DFT results

HfWC2 (space group Pmm2)
functional: PBE
density of states N(E) averaged over approximately E_F ± 0.2 eV: 0.747 states/eV per atom
average band velocity magnitude at E_F: 2.982 10⁵ m/s

NaLaZr2O6 (space group No. 44)
functional: PET-MAD-S 1.6 (machine-learned potential)
cell volume per atom: 13.5 Å^3/atom